At the r²SCAN ΔSCF level, a Zn atom (with a share of the trapped electrons; neighbours O at 1.95, 2.00 and 2.09 Å; nearest metal Zn at 2.50 Å; 1.59 Å from the defect) at an O vacancy (charge 0; the missing O was bonded to 1 In, 1 Ga and 2 Zn; nearest metals Zn at 1.6 Å, Ga at 1.8 Å, Zn at 1.8 Å, In at 2.9 Å and Zn at 3.4 Å) in amorphous oxide with a metal composition of In:Ga:Zn = 2:1:2 (remark: not checked against measurements; a learned potential made the glass) shows a Zn 2p XPS binding energy shift vs. the mean over Zn atoms in the defect-free film of -0.20 eV. According to r²SCAN ΔSCF, a Zn atom (neighbours O at 1.88, 1.98 and 2.01 Å; H at 1.68 Å; nearest metal Zn at 2.88 Å; 1.68 Å from the defect) at an O vacancy holding two H (charge 0; as two H on metals; the missing O was bonded to 4 In; nearest metals In at 2.3 Å, In at 2.6 Å, In at 2.6 Å, In at 2.8 Å and Zn at 3.0 Å) in amorphous In-Zn oxide (In:Zn = 1:2) (remark: not checked against measurements; a learned potential made the glass) has a Zn 2p XPS binding energy shift vs. the mean over Zn atoms in the defect-free film of 0.03 eV. At the PBEsol ΔSCF on r²SCAN geometries level, Pt incorporated on the Ga sublattice in indium gallium zinc oxide in P2/m (Ga and Zn ordered in rows, charge -1, atom: Zn with 5 O at 1.89 to 2.45 Å, 3.7 Å from the defect) (remark: such values missed their lab check, which had only other elements) shows a Zn 2p core-level binding energy shift from the defect-free crystal of -0.57 eV. According to LAK ΔSCF on r²SCAN geometries, a Zn atom (neighbours O at 1.91, 1.92 and 2.02 Å; H at 1.74 Å; nearest metal In at 3.12 Å; 1.74 Å from the defect) at an O vacancy holding one H (charge -1; as H on metal; the missing O was bonded to 3 In and 1 Zn; nearest metals Zn at 1.8 Å, In at 1.8 Å, In at 2.2 Å, Zn at 2.9 Å and In at 3.2 Å) in amorphous In-Zn oxide (In:Zn = 2:1) (remark: not checked against measurements; a learned potential made the glass; it may ionize in a larger cell; metals trap two of the electrons, and in HSE06 such forms are almost never as stable as charge +1; without the cell's charged background, about 0.2 eV higher per unit of positive charge) has a Zn 2p XPS binding energy shift vs. the mean over Zn atoms in the defect-free film of 0.25 eV. According to r²SCAN ΔSCF, a Zn atom (neighbours O at 1.95, 1.95, 1.98 and 2.10 Å; nearest metal Ga at 2.98 Å) in amorphous oxide with a metal composition of In:Ga:Zn = 3:1:2 (melt-quench model no. 3, without defects) (remark: not checked against measurements; a learned potential made the glass) has a Zn 2p XPS binding energy shift vs. the mean over Zn atoms in the defect-free film of -0.08 eV. According to LAK ΔSCF on r²SCAN geometries, a Zn atom (neighbours O at 1.90, 1.91 and 1.99 Å; nearest metal Zn at 2.94 Å; 2.82 Å from the defect) at interstitial H (charge +1; as a hydroxyl; nearest metals Zn at 2.4 Å, Ga at 2.6 Å, Ga at 2.6 Å, Zn at 2.8 Å and Zn at 2.8 Å) in non-crystalline Ga-Zn oxide of metal composition Ga:Zn = 5:1 (remark: not checked against measurements; a learned potential made the glass; without the cell's charged background, about 0.2 eV higher per unit of positive charge) has a Zn 2p XPS binding energy shift vs. the mean over Zn atoms in the defect-free film of 0.63 eV. At the PBEsol ΔSCF on r²SCAN geometries level, S incorporated on the O sublattice next to an O vacancy in zinc monoxide (charge 0, atom: Zn with 2 O at 2.00 Å, 1 S at 2.27 Å and 2 Zn at 2.63 to 2.64 Å, 1.6 Å from the defect) (remark: such values missed their lab check, which had only other elements) shows a Zn 2p core-level binding energy shift from the defect-free crystal of 0.55 eV. According to HSE06 ΔSCF on r²SCAN geometries, a Zn atom (with a share of the trapped electrons; neighbours O at 1.96, 2.01 and 2.07 Å; nearest metal In at 2.59 Å; 3.77 Å from the defect) at an O vacancy holding one H (charge -1; as H on metal; the missing O was bonded to 2 In and 2 Zn; nearest metals Zn at 1.9 Å, In at 1.9 Å, Zn at 2.3 Å, In at 2.6 Å and Zn at 3.7 Å) in amorphous oxide with a metal composition of In:Ga:Zn = 2:1:3 (remark: not checked against measurements; a learned potential made the glass; it may ionize in a larger cell; metals trap two of the electrons, and in HSE06 such forms are almost never as stable as charge +1; without the cell's charged background, about 0.2 eV higher per unit of positive charge) has a Zn 2p XPS binding energy shift vs. the mean over Zn atoms in the defect-free film of 0.11 eV. At the LAK ΔSCF on r²SCAN geometries level, a Zn atom (neighbours O at 1.89, 1.94, 2.03 and 2.12 Å; nearest metal Zn at 2.99 Å) in amorphous oxide with a metal composition of In:Ga:Zn = 4:2:3 (melt-quench model no. 3, without defects) (remark: not checked against measurements; a learned potential made the glass) shows a Zn 2p XPS binding energy shift vs. the mean over Zn atoms in the defect-free film of -0.09 eV. At the r²SCAN ΔSCF level, a Zn atom (neighbours O at 1.87, 1.97 and 2.03 Å; H at 1.63 Å; nearest metal Zn at 2.60 Å; 1.63 Å from the defect) at an O vacancy holding one H (charge -1; as H on metal; the missing O was bonded to 2 In and 2 Zn; nearest metals Zn at 2.0 Å, Zn at 2.1 Å, In at 2.1 Å, In at 2.3 Å and In at 3.7 Å) in amorphous oxide with a metal composition of In:Ga:Zn = 5:1:6 (remark: not checked against measurements; a learned potential made the glass; metals trap two of the electrons, and in HSE06 such forms are almost never as stable as charge +1; includes a lasting rearrangement of the glass; without the cell's charged background, about 0.2 eV higher per unit of positive charge) shows a Zn 2p XPS binding energy shift vs. the mean over Zn atoms in the defect-free film of 0.16 eV. At the PBEsol ΔSCF on HSE06 geometries level, a Zn atom (bonded to 4 O at 1.87 to 2.26 Å; 2.3 Å from the defect's centre; 0.8 Å into the amorphous InGa3Zn2O8 from the interface) at a Ga vacancy with added 2 H (charge -1; 2.4 Å into the amorphous InGa3Zn2O8 from the interface) in a stack of amorphous InGa3Zn2O8 capped with amorphous Al2O3 (remark: atoms' shifts narrowly missed their lab check; one small model of the interface; includes a wider rearrangement of the stack) shows a Zn 2p chemical shift from the average binding energy in the bulk-like region of the amorphous InGa3Zn2O8 in the absence of the defect of 0.10 eV, a Zn 2p initial-state shift with respect to the average binding energy in the interior of the amorphous InGa3Zn2O8 without the defect of -0.07 eV and a Zn 2p binding energy shift arising from final-state effects, relative to the average line inside the amorphous InGa3Zn2O8 in the absence of the defect of 0.17 eV. According to LAK ΔSCF on r²SCAN geometries, a Zn atom (with a share of the trapped electrons; neighbours O at 1.95, 2.08 and 2.09 Å; nearest metal Zn at 2.49 Å; 1.3 Å from the defect) at an O vacancy (charge 0; the missing O was bonded to 1 Ga and 3 Zn; nearest metals Zn at 1.3 Å, Zn at 1.6 Å, Zn at 1.8 Å, Ga at 2.3 Å and Zn at 3.3 Å) in non-crystalline Ga-Zn oxide of metal composition Ga:Zn = 1:5 (remark: not checked against measurements; a learned potential made the glass) has a Zn 2p XPS binding energy shift vs. the mean over Zn atoms in the defect-free film of 0.31 eV. At the HSE06 ΔSCF on r²SCAN geometries level, a Zn atom (neighbours O at 1.85, 1.90 and 1.91 Å; nearest metal Zn at 3.04 Å; 2.46 Å from the defect) at an O vacancy (charge +2; the missing O was bonded to 2 In and 2 Zn; nearest metals In at 2.2 Å, Zn at 2.5 Å, Zn at 2.5 Å, In at 2.7 Å and In at 3.2 Å) in non-crystalline In-Zn oxide of metal composition In:Zn = 1:3 (remark: not checked against measurements; a learned potential made the glass; without the cell's charged background, about 0.2 eV higher per unit of positive charge) shows a Zn 2p XPS binding energy shift vs. the mean over Zn atoms in the defect-free film of 0.63 eV. At the r²SCAN ΔSCF level, a Zn atom (neighbours O at 1.94, 1.96, 1.97 and 2.13 Å; nearest metal Ga at 2.79 Å; 2.54 Å from the defect) at interstitial H (charge +1; as a hydroxyl; nearest metals Zn at 2.5 Å, Zn at 2.5 Å, Zn at 2.5 Å, In at 2.6 Å and Zn at 3.1 Å) in amorphous In-Ga-Zn oxide (In:Ga:Zn = 1:3:6) (remark: not checked against measurements; a learned potential made the glass; without the cell's charged background, about 0.2 eV higher per unit of positive charge) shows a Zn 2p XPS binding energy shift vs. the mean over Zn atoms in the defect-free film of 0.15 eV. According to HSE06 ΔSCF on r²SCAN geometries, a Zn atom (neighbours O at 1.91, 1.96, 1.96 and 2.15 Å; nearest metal Zn at 2.87 Å; 2.56 Å from the defect) at interstitial H (charge +1; as a hydroxyl; nearest metals Zn at 2.5 Å, Zn at 2.5 Å, Zn at 2.6 Å, Zn at 2.7 Å and Ga at 3.2 Å) in amorphous oxide with a metal composition of In:Ga:Zn = 1:1:4 (remark: not checked against measurements; a learned potential made the glass; without the cell's charged background, about 0.2 eV higher per unit of positive charge) has a Zn 2p XPS binding energy shift vs. the mean over Zn atoms in the defect-free film of 0.39 eV. According to HSE06 ΔSCF on r²SCAN geometries, a Zn atom (neighbours O at 1.87, 1.96, 2.05 and 2.08 Å; nearest metal Ga at 2.79 Å; 2.65 Å from the defect) at interstitial H (charge +1; as a hydroxyl; nearest metals Ga at 2.5 Å, Zn at 2.6 Å, Zn at 2.6 Å, Zn at 2.7 Å and Zn at 2.7 Å) in amorphous oxide with a metal composition of In:Ga:Zn = 1:3:2 (remark: not checked against measurements; a learned potential made the glass; without the cell's charged background, about 0.2 eV higher per unit of positive charge) has a Zn 2p XPS binding energy shift vs. the mean over Zn atoms in the defect-free film of 0.37 eV. At the LAK ΔSCF on r²SCAN geometries level, a Zn atom (neighbours O at 1.89, 1.90, 1.98 and 2.37 Å; nearest metal Zn at 2.81 Å; 2.37 Å from the defect) at interstitial H (charge +1; as a hydroxyl; nearest metals Zn at 2.4 Å, Zn at 2.6 Å, In at 2.6 Å, In at 2.8 Å and In at 3.0 Å) in amorphous In-Zn oxide (In:Zn = 1:1) (remark: not checked against measurements; a learned potential made the glass; without the cell's charged background, about 0.2 eV higher per unit of positive charge) shows a Zn 2p XPS binding energy shift vs. the mean over Zn atoms in the defect-free film of 0.54 eV. According to r²SCAN ΔSCF, a Zn atom (neighbours O at 1.91, 1.92, 1.95 and 2.12 Å; nearest metal Zn at 2.75 Å) in amorphous Ga-Zn oxide (Ga:Zn = 1:2) (defect-free, quenched sample 2) (remark: not checked against measurements; a learned potential made the glass) has a Zn 2p XPS binding energy shift vs. the mean over Zn atoms in the defect-free film of -0.04 eV. According to LAK ΔSCF on r²SCAN geometries, a Zn atom (with a share of the trapped electrons; neighbours O at 1.91, 1.95 and 2.02 Å; nearest metal In at 2.60 Å; 2.06 Å from the defect) at an O vacancy holding one H (charge -1; as H on metal; the missing O was bonded to 2 Ga and 1 Zn; nearest metals In at 1.8 Å, Zn at 2.1 Å, Ga at 2.7 Å, In at 3.0 Å and Ga at 3.1 Å) in amorphous oxide with a metal composition of In:Ga:Zn = 1:1:2 (remark: not checked against measurements; a learned potential made the glass; it may ionize in a larger cell; metals trap two of the electrons, and in HSE06 such forms are almost never as stable as charge +1; without the cell's charged background, about 0.2 eV higher per unit of positive charge) has a Zn 2p XPS binding energy shift vs. the mean over Zn atoms in the defect-free film of -0.44 eV. According to LAK ΔSCF on r²SCAN geometries, a Zn atom (neighbours O at 1.82, 1.84 and 1.99 Å; nearest metal Ga at 2.78 Å; 2.66 Å from the defect) at an O vacancy (charge +2; the missing O was bonded to 1 Ga and 2 Zn; nearest metals Zn at 2.4 Å, Ga at 2.5 Å, Zn at 2.7 Å, Zn at 3.0 Å and Zn at 3.4 Å) in amorphous In-Ga-Zn oxide (In:Ga:Zn = 5:1:3) (remark: not checked against measurements; a learned potential made the glass; includes a lasting rearrangement of the glass; without the cell's charged background, about 0.2 eV higher per unit of positive charge) has a Zn 2p XPS binding energy shift vs. the mean over Zn atoms in the defect-free film of 0.78 eV. At the r²SCAN ΔSCF level, a Zn atom (neighbours O at 1.83, 1.87, 1.96 and 2.31 Å; nearest metal Zn at 2.80 Å; 2.4 Å from the defect) at interstitial H (charge +1; as a hydroxyl; nearest metals Zn at 2.4 Å, Ga at 2.5 Å, In at 2.7 Å, Zn at 2.8 Å and Ga at 3.1 Å) in amorphous In-Ga-Zn oxide (In:Ga:Zn = 2:1:1) (remark: not checked against measurements; a learned potential made the glass; without the cell's charged background, about 0.2 eV higher per unit of positive charge) shows a Zn 2p XPS binding energy shift vs. the mean over Zn atoms in the defect-free film of 0.22 eV.